Calculated properties

amorphous InGaZnO₄ quenched at 270 K/ps, Ga atom (bonded to 4 O and 1 H; to 4 O without the defect; 1.85 Å from the defect) at an O vacancy with one H 2.7 Å away (charge -1; as H on metal; the missing O was bonded to 1 In, 1 Ga and 1 Zn; the metals nearest to the vacant site are In at 1.3 Å, Ga at 1.6 Å, Zn at 2.7 Å, In at 3.1 Å and Ga at 3.4 Å) | LAK on r2SCAN geometries (remark: such values missed their lab check; a learned potential made the glass; metals trap two of the electrons, and in HSE06 such forms are almost never as stable as charge +1) | ⁷¹Ga quadrupole coupling constant (C_Q): 16.3 MHz
F⁻-induced Si–C bond scission in Si(OH)₃–CH₃ (low-k SiCOH cluster model) in aqueous solution, with 1 more explicit water and 1 M etchant, adduct-forming associative path | LC-ωPBE-D3(BJ)/SMD//B3LYP-D4 (remark: this method missed its lab check; the change with temperature is unreliable; B3LYP-D4 and ωB97M-V disagree, so the saddle may be misplaced; with so few waters the barrier may be far off) | lg(k/s⁻¹) per bond from Eyring theory at 80 °C and c(etchant) = 1 mol/L: -9.6